First-principles data

formula	space group	method	reflectance (450 nm) [%]	reflectance (550 nm) [%]	reflectance (633 nm) [%]	reflectance (650 nm) [%]
La-Mg-Zn compound LaMg6Zn4	P-6m2	r2SCAN	66	66	69	70
Ni-Cu-Al compound Ni5CuAl2	I4/mmm	r2SCAN	57	65	66	66